Simulation summary

Calculations on the surface reaction BO(ads) → B(ads) + O(ads) on Ir(111) with harmonic transition-state theory on r2SCAN+rVV10//rev-vdW-DF2 (remark: the same calculation in rev-vdW-DF2 missed its lab check on barriers) yield a 200 °C forward rate constant, log10(k/s⁻¹) of -11.5, a 300 °C forward rate constant, log10(k/s⁻¹) of -7.5, a 400 °C forward rate constant, log10(k/s⁻¹) of -4.7 and a log10 kb (s⁻¹ per site, unit coverages) at 300 °C of 1.8. With RPBE//rev-vdW-DF2, we obtain for the reaction Ru(chd)(CO)3(g) + 2 [Al(CH3)2Cl]2(g) → RuAl2(s) + 2 Al(CH3)Cl2(g) + chd(g) + 3 CO(g) + 6 CH3(g) (chd: 1,3-cyclohexadiene) (remark: this method missed its lab check, putting depositions too far uphill) an electronic contribution to the reaction energy of 12.62 eV, a reaction free energy at 200 °C with each gas at 1 bar of 5.50 eV, a reaction free energy at 300 °C with each gas at 1 bar of 4.19 eV and a reaction free energy at 400 °C with each gas at 1 bar of 2.90 eV. With rev-vdW-DF2//r2SCAN+rVV10, we obtain for the etch step *Ga + *AsH + HF(g) + HF(g) → *Ga-F + *AsH-H + HF(g) (HF splitting its H-F bond over Ga and AsH, with a second HF as the proton's relay) on GaAs(110), with one OH on each top Ga and one H on each top As (1.35 nm² supercell) (remark: not checked against measurements; the surface is metastable, as it has a lower form) a coadsorption energy of the two molecules before reaction (negative = bound) of -1.74 eV, a ΔE_rxn (separated reactants → separated products) of 0.68 eV and a reaction energy with products still adsorbed, relative to the separated reactants of 0.24 eV. With HSE06 ΔSCF, we obtain for a Si atom (bonded to 1 F at 1.59 Å, 1 O at 1.62 Å and 2 Si at 2.33 to 2.36 Å; bonded to the added F; 0.8 Å into the Si from the interface) at a Si dangling bond (backed by two Si and one O) with added F (charge 0; 0.2 Å into the Si from the interface) in a stack of (001)Si/SiO₂ structure (model no. 3) (remark: atoms' shifts narrowly missed their lab check; one small model of the interface; the frozen core made Si's shifts 12% too large in test molecules) a Si 2p core-level shift relative to the same atom in the defect-free structure of 1.04 eV. With HSE06 on r2SCAN geometries, we obtain for an O atom (bonded to 1 In, 2 Ga and 1 Zn; 3.94 Å from the defect) at interstitial H (charge -1; as a hydroxyl; nearest metals Zn at 2.5 Å, Zn at 2.5 Å, Zn at 2.5 Å, Ga at 3.2 Å and Ga at 3.2 Å) in amorphous In-Ga-Zn oxide (In:Ga:Zn = 1:2:1) (remark: such values missed their lab check; a learned potential made the glass; metals trap two of the electrons, and in HSE06 such forms are almost never as stable as charge +1; includes a lasting rearrangement of the glass) a ¹⁷O quadrupole coupling C_Q (eQV_zz/h) of 2.67 MHz. Calculations on the •Si≡N3 defect near the interface of Si₃N₄ on polar-face Al₀.₂₅Ga₀.₇₅N (5.1 Å into the amorphous Si3N4 from interface 2, the N face, (000-1), of Al0.25Ga0.75N against Si3N4, total charge 0, reaction: Si• + HF → Si-F + H) with r2SCAN + transition-state theory with a kT/h prefactor (remark: one path at one site in one model; a higher saddle may be missing; more than one step, with one saddle converged; not checked against measurements) yield a common logarithm of the zero-point-corrected back-reaction rate in s⁻¹ at 125 °C of 5.8 and a common logarithm of the zero-point-corrected back-reaction rate in s⁻¹ at 400 °C of 8.9. With ωB97X-D3(BJ), we obtain for gaseous TiCl3(OH)⁺ (doublet, cation of: trichloro(hydroxo)titanium) a ZPE of 0.463 eV, a lowest harmonic vibrational wavenumber of 82 cm-1 and a highest vibrational frequency in the harmonic approximation of 3829 cm-1. With r2SCAN+rVV10, we obtain for rutile TiO2 with 1 Mg for Ti and 1 O vacancy in 8 formula units (lowest arrangement found, (110) film at +2% biaxial strain, space group P1) (remark: not checked against measurements; for one orientation of the dopants) an O-projected weight of the valence band edge of 0.97, a fraction of Ti character at the bottom of the conduction band of 0.95 and a fraction of O character at the bottom of the conduction band of 0.05. With RPBE + dilute-defect thermodynamics, we obtain for antisite–interstitial pair (Si_Ni + Ni_i) in cubic Ni₃Si [Pm-3m] (minimum-energy arrangement from the configurations searched) (remark: not checked against measurements; uses lower magnetic states in which it wasn't relaxed) an effective formation energy at 300 °C in the stoichiometric crystal of 3.58 eV, an apparent activation energy of defect formation at 300 °C for a 0.2 at.% Ni excess of 4.36 eV and an apparent activation energy of defect formation at 300 °C for a 0.2 at.% Si excess of 2.81 eV. With LAK on r2SCAN geometries, we obtain for a Ga atom (bonded to 4 O and 1 H; to 4 O without the defect; 1.80 Å from the defect) at an O vacancy holding one H (charge +1; as H on metal; the missing O was bonded to 1 In and 2 Zn; nearest metals Zn at 1.8 Å, In at 2.2 Å, Zn at 2.3 Å, In at 2.8 Å and Ga at 3.1 Å) in amorphous InGaZnO4 (cooled at 270 K/ps) (remark: such values missed their lab check; a learned potential made the glass; includes a lasting rearrangement of the glass) a C_Q(⁷¹Ga) of -21.6 MHz. With PBE0-D3(BJ)//ωB97X-D3(BJ), we obtain for gaseous GeCl4(py) (name: tetrachloro(pyridine)germanium) (remark: not checked against measurements; DFT may falsely share the charge between the ion's pieces) a first adiabatic ionization energy (cation fragmented but still loosely held together) of 8.69 eV. Calculations on PhEt adsorbed on Ru(10-15) (PhEt: ethylbenzene) with detailed balance with unit sticking on optB88-vdW//rev-vdW-DF2 (remark: the same calculation in rev-vdW-DF2 missed its lab check on binding energies) yield a log10 k_des(200 °C) in s⁻¹ of -8.8, a log10 k_des(300 °C) in s⁻¹ of -4.1 and a log10 k_des(400 °C) in s⁻¹ of -0.8. With r2SCAN+rVV10, we obtain for the reaction Si-H* + SiMe3(NMe2) → Si-SiMe3* + HNMe2 (SiMe3(NMe2) = (dimethylamino)trimethylsilane) on H/Si(100)-(2×1) at one H per dimer atom (surface cell area 1.18 nm²) a H–N separation at the saddle point for the bond that forms of 1.02 Å, a Si-Si separation at the saddle point (bond formed in the reaction) of 2.81 Å, a dTS(Si–H) of the bond cleaved in the reaction of 2.41 Å, a dTS(Si–N) of the bond cleaved in the reaction of 2.06 Å, a lower bound on ν_imag of the transition state of 51 cm-1 and a ZPE correction to ETS (reference: separated reactants) of 0.18 eV. Calculations on (V, N)-codoped HfO₂ in the antipolar Pbca structure (12.5% cation and 6.25% anion substitution, respectively) (0 GPa, Hf₂₈V₄O₆₀N₄ quasirandom supercell, single configuration) with r2SCAN+rVV10 (remark: not checked against measurements) yield a smallest pseudocubic lattice constant of 4.950 Å, an intermediate pseudo-cubic cell parameter of 5.026 Å and a longest pseudocubic lattice parameter of 5.183 Å. Calculations on the reaction Cu* + CH3COOH(g) → Cu(CH3COO)* + 0.5 H2(g) at the added Cu atom (originally bonded to 3 Cu) on Cu(111) with a single adatom (1.37 nm² supercell) with rev-vdW-DF2//r2SCAN+rVV10 (remark: not checked against measurements) yield a reaction energy of the ligand's uptake of -0.88 eV. With transition-state theory on HSE06-D3(BJ)//r2SCAN+rVV10, we obtain for the reaction Ru(cymene)(chd) → Ru(cymene)* + chd (Ru(cymene)(chd) = (1,3-cyclohexadiene)(p-cymene)ruthenium) on amorphous TiO2 with 4.1 OH per nm² (1.46 nm² cell, gas at 10 Pa) (remark: r2SCAN+rVV10 missed its lab check on sticking probabilities; a higher saddle may lie on the way; a lower path may exist; a spin crossing wasn't calculated; one patch of a glass that a learned potential made; the saddle covers only part of the step; with estimated vibrations) a log10 of the net rate per site in s⁻¹ at 150 °C, for this reaction in the absence of competing ones of -8.8, a log10 of the net rate per site in s⁻¹ at 250 °C, for this reaction in the absence of competing ones of -5.0, a log10 of the net rate per site in s⁻¹ at 350 °C, for this reaction in the absence of competing ones of -4.1 and a log10 of the net rate per site in s⁻¹ at 450 °C, for this reaction in the absence of competing ones of -3.5. Calculations on the gas-phase dissociative ionization e⁻ + GeF2Cl → GeF2⁺ + Cl + 2 e⁻ with ωB97M-V//ωB97X-D3(BJ) (remark: not checked against measurements) yield a thermochemical threshold Eth(0 K) of 13.09 eV. With GGA-PBEsol, we obtain for the D023 Al3Zr(114) / 4 atomic planes of hcp Ru(0001) / D023 Al3Zr(114) junction (stack order bottom-up, domain matching of 2:18:2 surface cells, strains within 3%, close-packed directions coincident, electrodes aligned) (remark: the same calculation in r2SCAN missed its lab check; an idealized interface; a lower structure may exist) a work of adhesion Wad between the Ru layer and the top Al₃Zr layer of 4.49 J/m². Calculations on hydrogen atoms inserted at random interstitial positions in cubic Mo [Im-3m] (c = 6.0/100 per lattice site) with GGA-PBEsol yield an RMS atomic displacement from lattice sites of 0.04 Å, a largest principal strain against the perfect crystal at equal volume (in any cell, uncertain by up to 2 points) of 0.2 % and a mean number of molybdenum neighbours around an interstitial of 4. With binary-encounter-Bethe (BEB) theory on Hartree-Fock orbitals with an ωB97M-V threshold, we obtain for gaseous TiO(OH)2 (name: dihydroxooxotitanium) (remark: not checked against measurements; its ionization threshold is unsure; Hartree-Fock's electronic state may differ from DFT's) a total EI cross section (12 eV) of 0.0641 Å², a total EI cross section (15 eV) of 0.657 Å², a total EI cross section (20 eV) of 2.27 Å², a total EI cross section (30 eV) of 4.77 Å², a total EI cross section (50 eV) of 7.11 Å² and a total EI cross section (70 eV) of 7.97 Å². With RPBE-D3//r2SCAN+rVV10, we obtain for SOCl2 adsorbed on α-cristobalite SiO2(101) with 4.9 single silanols per nm² (coverage 0.61 per nm², intact) (remark: the same calculation in r2SCAN+rVV10 missed its lab check) a ΔE_ads (negative means binding) of -0.39 eV. With harmonic transition-state theory on rev-vdW-DF2, we obtain for the reaction Ta(N(CH3)2)2(NH)* → Ta(N(CH3)2)(NH)* + N(CH3)2* on N-terminated ε-TaN(10-11) (remark: this method missed its lab check on barriers) a 200 °C forward rate constant, log10(k/s⁻¹) of 1.4, a 300 °C forward rate constant, log10(k/s⁻¹) of 3.5, a 400 °C forward rate constant, log10(k/s⁻¹) of 4.9 and a log10 kb (s⁻¹ per site, unit coverages) at 300 °C of 6.6. Calculations on C on Al's site next to Ge on Al's site in alpha-Al2O3 [R-3c] (charge +2, C3 symmetry, local vibrational mode: the 2nd highest of 2, mostly of atoms other than the defect's C) with r²SCAN (remark: its lab check passed, but had no case like this) yield a harmonic vibrational frequency of 1044 cm-1. Calculations on B1 MgO with 8 substitutional Sr on the Mg sublattice per 16-formula-unit supercell (SG P1, 1 SQS cell, unstressed, pc axes a ≤ b ≤ c) with LDA (remark: not checked against measurements; includes local shifts around the defects) yield a mean polar off-centring of magnesium along the a axis of 0.062 Å, a mean Mg polar displacement ⟨ub⟩ of 0.034 Å, an average polar displacement of Mg along c of 0.083 Å and an ionic polarisation using formal charges of 5.8 μC cm⁻².